At the r2SCAN on r2SCAN+rVV10 geometries level, 2H-WS2 (P63/mmc) with F on 1% of the S sites (3.7×10²⁰ cm⁻³) (bulk layered crystal, periodic array of neutral dopants, at the undoped r2SCAN+rVV10 lattice, site symmetry m, no spin-orbit coupling) (remark: not checked against measurements; another form is close in energy, and other methods may prefer it) shows a calculated mean energy of the in-gap dopant band (majority spin, VBM = 0) of 0.31 eV, a calculated low-energy edge of the spin-majority impurity band (IB) in the forbidden gap, measured from the VB top of 0.30 eV, a calculated height of the majority-spin in-gap dopant band top above the VB edge of 0.31 eV, an occupation of the spin-up (majority) impurity band in the bandgap of 100 %, a F-projected weight of the in-gap impurity band (majority spin) of 6 % and a combined contribution of the sites adjacent to the F dopant to the spin-majority defect band in the gap of 61 %.
According to LAK on r2SCAN geometries, α-Ga2O3 (R-3c) with Mo on 6.25% of the Ga sites (2.6×10²¹ cm⁻³) (periodic array of neutral dopants, at the undoped r2SCAN lattice, no spin-orbit coupling) (remark: not checked against measurements) has a calculated mean energy of the in-gap dopant band (majority spin, VBM = 0) of 2.74 eV, a calculated low-energy edge of the spin-majority impurity band (IB) in the forbidden gap, measured from the VB top of 2.67 eV, a calculated height of the majority-spin in-gap dopant band top above the VB edge of 2.86 eV, an occupation of the spin-up (majority) impurity band in the bandgap of 100 %, a Mo-projected weight of the in-gap impurity band (majority spin) of 79 % and a combined contribution of the sites adjacent to the Mo dopant to the spin-majority defect band in the gap of 13 %.
According to TASK on r2SCAN geometries, heavily O-doped 4H-SiC (P6_3mc) with 2.78% substitution on the Si sublattice (1.3×10²¹ cm⁻³) (ordered neutral dopant array, h-type site with 4 carbon neighbours, undoped r2SCAN cell, mirror (m) site symmetry, no spin-orbit coupling) (remark: not checked against measurements; another form is close in energy, and other methods may prefer it) has a calculated mean energy of the in-gap dopant band (majority spin, VBM = 0) of 0.50 eV, a calculated low-energy edge of the spin-majority impurity band (IB) in the forbidden gap, measured from the VB top of 0.30 eV, a calculated height of the majority-spin in-gap dopant band top above the VB edge of 0.77 eV, an occupation of the spin-up (majority) impurity band in the bandgap of 100 %, an O-projected weight of the in-gap impurity band (majority spin) of 20 % and a combined contribution of the sites adjacent to the O dopant to the spin-majority defect band in the gap of 45 %.
According to HSE06 on r2SCAN geometries, SiGe (F-43m) with Mn on 6.25% of the Ge sites (1.5×10²¹ cm⁻³) (ordered alloy, periodic array of neutral dopants, at the undoped r2SCAN lattice, no spin-orbit coupling) (remark: not checked against measurements; its carriers are neither clearly free nor bound; the valence band edge is ill-defined) has a calculated mean energy of the in-gap dopant band (majority spin, VBM = 0) of 0.32 eV, a calculated low-energy edge of the spin-majority impurity band (IB) in the forbidden gap, measured from the VB top of 0.00 eV, a calculated height of the majority-spin in-gap dopant band top above the VB edge of 0.93 eV, an occupation of the spin-up (majority) impurity band in the bandgap of 13 %, a Mn-projected weight of the in-gap impurity band (majority spin) of 20 % and a combined contribution of the sites adjacent to the Mn dopant to the spin-majority defect band in the gap of 29 %.